DFT results

| compound | space group | functional | hull distance [meV per atom] | cohesive energy [eV/atom] | crystallographic density D_x [g/cm³] | ΔH_f (incl. SOC) [eV/atom] |
|---|---|---|---|---|---|---|
| NaLaMgTeO6 | P21/m | r²SCAN | 0.0 | 5.02 | 5.61 | -2.408 |